HSE06 gives Ti substituting for V in V4W5 (I4/mmm) (8.33% Ti) (remark: doubtful) a density of states within about 0.4 eV of the Fermi energy of 0.674 states/eV per atom.

PBEsol predicts that Pd6AgAlGa (Fmm2) has a density of states within about 0.4 eV of the Fermi energy of 0.376 states/eV per atom, a Hill shear modulus of 49.91 GPa, an isotropic Young's modulus in the Voigt–Reuss–Hill (VRH) scheme of 136.8 GPa, a highest phonon frequency at q = 0 for the cell used in the calculation of 274.8 cm⁻¹, a mixing energy relative to Pd6AgAl2 and Pd6AgGa2 in the Fmmm structure of 0.222 meV per atom and a Poisson's ratio (Hill) of 0.371.

HSE06 predicts that a neutral Hf-on-Ga antisite defect (next to 8 Ga and 4 Zr) in ordered Hf0.5Zr0.5Ga3 (P4/mmm) (32-site supercell) has a density of states within about 0.4 eV of the Fermi energy of 0.309 states/eV per atom.

PBEsol predicts that a neutral Sn vacancy in Pd5SnSi (P4/mmm) (28-site supercell) has a density of states within about 0.4 eV of the Fermi energy of 0.425 states/eV per atom.

HISS predicts that PtPdAgAl (P4mm) has a density of states within about 0.4 eV of the Fermi energy of 0.213 states/eV per atom.

PBEsol gives a neutral B interstitial in Pd3Cu13 (Amm2) (32-site supercell) a density of states within about 0.4 eV of the Fermi energy of 0.297 states/eV per atom.

OFR2 gives Ni2Cu4Al9 (P-3m1) a density of states within about 0.4 eV of the Fermi energy of 0.227 states/eV per atom.

r2SCAN+SOC predicts that a neutral Sb vacancy (site 3 of 4) in Zr3Pd4Sb4 (P1) (33-atom cell) has a density of states within about 0.4 eV of the Fermi energy of 0.383 states/eV per atom.

r2SCAN gives As substituting for O (5-fold site) in LaFeO3 (Pnma) (1 of 24 replaced) a density of states within about 0.4 eV of the Fermi energy of 0.152 states/eV per atom, a spin polarization near EF of -27.27 %, a total spin moment ms of the cell of 38.77 Bohr magnetons and a largest single-site spin moment (m_max) of 4.044 Bohr magnetons.

vdW-DF3-opt2 gives a neutral Co-on-Ta antisite in TiTaCo2Al4 (Pmm2) (32-atom cell) a density of states within about 0.4 eV of the Fermi energy of 0.590 states/eV per atom.

r2SCAN predicts that a neutral Sn-on-Bi antisite defect (site 1 of 2) in In12SnBi3 (P4/mmm) (32-site supercell) (remark: doubtful: it relaxed to a cell whose proportions differ from the given one's by over 8%) has a density of states within about 0.4 eV of the Fermi energy of 0.427 states/eV per atom.

mBEEF gives SnSi3C2Ge2 (P3m1) a density of states within about 0.4 eV of the Fermi energy of 0.084 states/eV per atom.